Calculated properties

r2SCAN-D4/SMD//B3LYP-D4 gives aqueous-phase Sc–O bond scission by HF + H3O⁺ in the Sc2O3 model cluster ScF2(H2O)-OSc(OH)2(H2O) (3 further explicit waters, etchant at 1 mol/L, its parts already together, a path on which the metal first binds the new group) (remark: this method missed its lab check; includes the metal's uptake of water; the metal may hold too few waters; forms with a further bridge, which can be much lower, were left out) a Gibbs energy of the reactant complex relative to the separated reactants (25 °C) of -138.1 kJ/mol, a Gibbs energy of the first transition state relative to the separated reactants (Sc-F forms, 25 °C) of -129.0 kJ/mol, a Gibbs energy of the intermediate relative to the separated reactants (with the bond whole and a new group other than water on the metal, 25 °C) of -182.2 kJ/mol, a Gibbs energy of the second transition state relative to the separated reactants (Sc-O breaks, 25 °C) of -138.5 kJ/mol and a Gibbs energy of the product complex relative to the separated reactants (25 °C) of -158.9 kJ/mol. r2SCAN+rVV10 with HSE06 band edges gives a W interstitial defect (W_{i}) in wurtzite CdS (No. 186) (remark: a lower state may be missing; an unsure finite-size correction; a charge may not be stable) a zero phonon line (hole capture at charge +2) of 1.49 eV, a relaxation energy (hole capture at charge +2) of 0.68 eV, a mean phonon energy (hole capture at charge +2) of 21 meV, a lower bound on the Huang Rhys factor (hole capture at charge +2) of 31.8, a classical barrier to nonradiative capture (hole capture at charge +2) of 0.25 eV and an emission width at 300 K (hole capture at charge +2) of 0.45 eV. PBEsol on HSE06 geometries predicts that the vacancy–B complex (V_{N}–B_{Si}) in sinoite (Si2N2O) (charge -1, spin 1/2, about C1 symmetry, nucleus: B with 1 O at 1.42 Å and 2 N at 1.50 to 1.54 Å, part of the defect and with the most spin) (remark: this charge is never the stable one) has an isotropic ¹¹B hyperfine coupling a of 74.9 MHz, an axial ¹¹B hyperfine coupling b (A∥ = a + 2b) of 15.6 MHz, a quadrupole coupling eQVzz/h of ¹¹B of 1.61 MHz and a net spin on the atom (in its Voronoi cell) of 0.267 electrons. RPBE//rev-vdW-DF2 gives the reaction Mo(N(CH3)2)2(NH2)* → Mo(N(CH3)2)2* + NH2* on Mo/N-terminated β-Mo2N(001) (remark: this method puts whole depositions too far uphill) a reaction energy (each species adsorbed separately) of 0.28 eV. HSE06 (relaxed in HSE06) gives interstitial F in amorphous In-Ga-Zn oxide (In:Ga:Zn = 1:3:6) (at a site where it rests at charge -1 as a fluoride ion, with F bonded to Zn at 2.07 Å, Ga at 2.17 Å, In at 2.26 Å, Zn at 2.27 Å, Fermi level at the conduction band minimum, against ½F2) (remark: a learned potential made the glass; not checked against measurements; one site in one model) a formation energy (charge -1) of -3.24 eV. optB88-vdW//rev-vdW-DF2 predicts that the CH3CH* → CH3* + CH* step on the Al-terminated (110) facet of γ-TiAl (remark: not checked against measurements) has a reaction energy (each species adsorbed separately) of -0.09 eV. DFT (r2SCAN) gives the H–S complex (H_{i}–S_{O}) in beta-Ga2O3 (charge +1, at a 3-fold site of O, C1 symmetry) (remark: the structure may be metastable in r2SCAN) a bond length H-O (at the defect) of 0.978 Å, a distance H···O (to the nearest acceptor that the defect's H faces) of 2.443 Å and a net spin moment of 0 μB. transition-state theory on r2SCAN+rVV10 predicts that the reaction HfCl4 → HfCl3* + Cl* on bare Ru(10-10) (0.92 nm² cell, gas at 10 Pa) (remark: this method missed its lab check on sticking probabilities; r2SCAN+rVV10's magnetism here may be an artefact) has a Arrhenius activation energy of the reaction from the adsorbed state (250 °C) of 0.27 eV, a log10 of the prefactor of the reaction from the adsorbed state in s⁻¹ (250 °C) of 12.8, a log10 of the rate constant of the reaction from the adsorbed state in s⁻¹ (250 °C) of 10.2, a log10 of the reverse rate constant in s⁻¹ (250 °C) of 11.5 and a log10 of the forward rate per site in s⁻¹, ignoring the reverse reaction (250 °C) of 4.1. r2SCAN on HSE06 geometries gives the vacancy–O complex (V_{Ga}–O_{N}) in α-GaN (charge 0, spin 1, about Cs symmetry, nucleus: O with 3 Ga at 1.90 to 1.91 Å, part of the defect, 3.61 Å from the atom with the most spin) (remark: the ground state is unsure; in a test radical the isotropic part was over 25% off the all-electron value) an isotropic ¹⁷O hyperfine coupling a of 0.77 MHz and an axial ¹⁷O hyperfine coupling b (A∥ = a + 2b) of -0.26 MHz. PBEsol ΔSCF on r2SCAN geometries predicts that an O atom (bonded to 1 W at 1.85 Å and 1 Hf at 1.95 Å with an angle of 127°; 2.7 Å from the defect's centre; 1.5 Å into the orthorhombic Hf0.5Zr0.5O2 from the electrode's outer plane that the polarization points away from) at F on O's site (1.9 Å into the orthorhombic Hf0.5Zr0.5O2 from the electrode's outer plane that the polarization points away from) in a stack of orthorhombic Hf0.5Zr0.5O2 between W(001) electrodes with 6.0 more O per nm² (remark: atoms' shifts narrowly missed their lab check; one small model of the interface; the stack has a lower, rebuilt form; the oxide's binding energies are probably too high) has a core-level O 1s binding energy (from the Fermi level, calibrated to one measured line) of 530.46 eV. RPBE//rev-vdW-DF2 gives the reaction AlH* → Al* + H* on Al-terminated θ-CuAl2(001) an activation barrier from the adsorbed reactant of 0.40 eV. r2SCAN + a Boltzmann size-effect model gives Pd5ZnP (P4/mmm) ((110) top surface, current in that plane and perpendicular to [1-10], single crystal with fully diffuse surfaces) (remark: not checked against measurements; its bulk resistivity comes from a calculation that missed its lab check) a thin-film resistivity at 295 K (5 nm thick) of 19.9 μΩ cm, a thin-film resistivity at 295 K (10 nm thick) of 15.5 μΩ cm and a thin-film resistivity at 295 K (20 nm thick) of 13.1 μΩ cm. PBE0-D3(BJ)//ωB97X-D3(BJ) predicts that symmetric cleavage of the isolated [LiBr]2 dimer into two neutral LiBr units (remark: not checked against measurements) has a bond dissociation energy at 0 K of 2.09 eV. PBEsol ΔSCF on r2SCAN geometries gives Al on Ti's site next to a vacancy of O in anatase TiO2 (I41/amd) (charge +1, atom: Al with 5 O at 1.77 to 1.86 Å, part of the defect) (remark: such values missed their lab check, which had only other elements; HSE06 may give another structure) a core-level Al 2p binding-energy shift (relative to Al on Ti's site at charge -1) of 0.07 eV. r2SCAN+rVV10 gives a vacuum-separated Hf0.5Zr0.5O2 (010) slab containing 6 cation planes and constructed from the non-centrosymmetric orthorhombic structure (space group Pca2_1) (polar axis c, Hf and Zr in alternate planes, with 4 H2O taken up on each face per 27 Å² cell) (remark: not checked against measurements; some molecules are loosely bound and turn easily; sensitive to the arrangement of H) a magnitude of the difference between its faces' vacuum levels of 0.01 eV and a change in ionisation energy from the bare film (from the bulk band edge, mean of both faces) of 0.05 eV. harmonic transition-state theory on r2SCAN+rVV10//rev-vdW-DF2 gives the reaction CH3N(CH2)CH2C(CH2)O* + O* → CH2N(CH2)CH2C(CH2)O* + OH* on Cu(111) (remark: the same calculation in rev-vdW-DF2 missed its lab check on barriers) a log10 of the forward rate constant in s⁻¹ (200 °C, per site at unit coverages) of 5.4, a log10 of the forward rate constant in s⁻¹ (300 °C, per site at unit coverages) of 6.9, a log10 of the forward rate constant in s⁻¹ (400 °C, per site at unit coverages) of 8.0 and a log10 of the backward rate constant in s⁻¹ (300 °C, per site at unit coverages) of 7.8. r2SCAN+rVV10 predicts that the removal of one surface atom as ZnBr2(g) on HBr-adsorbed a-InGaZnO4 (3.4 HBr/nm², initially bare surface) (1.16 nm² cell) (remark: not checked against measurements; a rebuilt layer, which a real surface needn't reach; an upper bound; one patch of a glass that a learned potential made) has a removal energy (at the easiest site found, with any ligands taken from the surface) of 4.11 eV. PBEsol on r2SCAN geometries predicts that Ru diffusion by exchange with a vacancy in Rh (No. 225) (on Rh's site, paired with a vacancy of Rh) has a magnetic moment of Ru (at the transition state) of 0.0 μB. rev-vdW-DF2//r2SCAN+rVV10 gives an inhibitor layer of butylsilane (bound by SiH3(nBu) → SiC4H11* + ½ H2) on clean W(110) (1.48 nm² cell) (remark: r2SCAN+rVV10 missed its lab check on layers' densities and losses; a denser layer of further products may form) a reaction energy per added molecule (from 4 to 4.7 per nm²) of -1.85 eV. optB88-vdW//r2SCAN+rVV10 gives aniline adsorbed on H-terminated Si0.5Ge0.5(100)-(2×1) (one H per dimer atom) (1.22 nm² cell) (remark: not checked against measurements; one random arrangement of the alloy) a molecular adsorption energy (negative if bound) of -0.51 eV. r2SCAN+rVV10 predicts that wurtzite-type GaN with calcium substituted on 12.5% and titanium on 12.5% of the cation sites (stress-free, one quasi-random Ga36Ca6Ti6N48 cell, uniform polarization reversal through the layered hexagonal structure) (remark: this method missed its lab check; real films switch at far lower fields) has an intrinsic coercive field from the path's steepest slope (forward) of 28.7 MV/cm and an intrinsic coercive field from the path's steepest slope (backward) of 28.6 MV/cm. RPBE ΔSCF on r2SCAN+rVV10 geometries predicts that an O atom (bonded to C, and to Al of the surface) of intact adsorbed HCOOH on bare NiAl(110) surface (coverage 1.08 per nm²) (remark: its lab check passed, but had no case like this) has a core-level O 1s binding energy (from the Fermi level, calibrated to one measured line) of 530.64 eV. DFT (r2SCAN) gives a Si dangling bond (backed by two Si and one O) near the interface of HfO2/SiO2 on Si(001) (0.6 Å into the Si from interface 1, the upper (001) face of Si against SiO2) (remark: one site in one model; one charge is only metastable; the same calculation in HSE06 failed its lab check) a transition level above valence band of Si (0/-1) of 1.07 eV. PBE0-D3(BJ)//ωB97X-D3(BJ) gives the gas-phase silylation MoCl5 + SiH2Cl2 → Mo(SiHCl2)Cl4 + HCl (remark: not checked against measurements) a reaction enthalpy at 298 K of 26.1 kJ/mol.